Simulation summary

| Compound | Theory | d_min(C–Mo), adsorbate C to surface Mo [Å] | d_min(N–Mo), adsorbate N to surface Mo [Å] | d(C–H) in the adsorbate [Å] | Intra-adsorbate C–C bond length [Å] | d(C–N) in the adsorbate [Å] |
|---|---|---|---|---|---|---|
| CHCN* on Mo(110) | rev-vdW-DF2 | 2.16 | 2.10 | 1.10 | 1.45 | 1.36 |